Simulation summary

SrHfO3 (Ima2, #46)
functional: DFT-LDA
average volume per atom: 14 Å³/atom

Ga7N3Sb3As (P1, #1)
functional: GGA-PBEsol
average volume per atom: 19 Å³/atom

TiMoPd (P4/nmm)
functional: r²SCAN+SOC
average volume per atom: 15 Å³/atom

SrSbO2Cl (P21/m)
functional: HSE
average volume per atom: 22 Å³/atom

AgSnBi (I4mm, #107)
functional: PET-OMat-S (machine-learned potential)
average volume per atom: 26 Å³/atom

Ga2Sn2Bi (I4/mmm)
functional: r²SCAN
average volume per atom: 25 Å³/atom

NiCu3Al3 (R3m)
functional: SevenNet-0 (machine-learned potential)
average volume per atom: 13 Å³/atom

MgCd2ZnS3Te (Pm)
functional: PET-MAD-S 1.6 (machine-learned potential)
average volume per atom: 25 Å³/atom

ordered InTe0.5S0.5 (Ima2, #46)
functional: GGA-PBEsol
average volume per atom: 28 Å³/atom

Ti2Co3NiGe4 (C222)
functional: GGA-PBEsol
average volume per atom: 14 Å³/atom

Sc4CSeS2 (Cmmm)
functional: HSE
average volume per atom: 17 Å³/atom

CuAg3Hg2Si2Se4Te4 (C2, #5)
functional: r²SCAN
average volume per atom: 28 Å³/atom

Mn3RuIn4Sn4 (P4, #75)
functional: GGA-PBEsol
average volume per atom: 19 Å³/atom

ZrTi2Pt2NiGe3 (Cm, #8)
functional: HSE
average volume per atom: 17 Å³/atom

Mg2ZnO3 (P2/m, #10)
functional: GGA-PBEsol
average volume per atom: 9 Å³/atom

Ga4NP2As (Cm)
functional: PET-OMAD-S (machine-learned potential)
average volume per atom: 18 Å³/atom

KAlTi2O6 (C2/c, #15)
functional: GGA-PBEsol
average volume per atom: 15 Å³/atom

Sc4Co2Au (R-3m, #166)
functional: PET-OMat-S (machine-learned potential)
average volume per atom: 18 Å³/atom

Pd2Au12AlIn (Cmmm, #65)
functional: GGA-PBEsol
average volume per atom: 17 Å³/atom

Mn4PdNi5 (Pmmm, #47)
functional: HSE12
remark: doubtful: it relaxed to a cell whose proportions differ from the given one's by over 8%
average volume per atom: 13 Å³/atom

Ir2Ni12CuAg (Cmmm, #65)
functional: r²SCAN
average volume per atom: 12 Å³/atom

Fe9S8 (Fm-3m, #225)
functional: SevenNet-l3i5 (machine-learned potential)
average volume per atom: 14 Å³/atom

NaCaTa2N4 (P2/m)
functional: r²SCAN
average volume per atom: 12 Å³/atom

Ta3Mo13 (Pm-3m, #221)
functional: HISS
average volume per atom: 16 Å³/atom